According to r2SCAN+rVV10, Mg(NH2)2 [I-42d] has a total magnetic moment per atom of 0.0 Bohr magnetons per atom.